First-principles data

GGA-PBEsol gives Ni3PdFeTi3 in #99 (on the lattice of Mn3FePdNi3) a total magnetic moment per atom of 0.42 Bohr magnetons per atom. rSCAN predicts that Pd3Ti3Si2Ge in #174 has a calculated band-gap energy of 0.00 eV. GGA-PBEsol gives Pb2CuBa in #63 a softest optical mode frequency at q = 0 (negative if unstable) of 21.35 1/cm. GGA-PBEsol gives AlGa4BN6 in #146 an isotropic aggregate V_S of 4.793 km/s and a Debye characteristic temperature from elastic data of 731.8 K.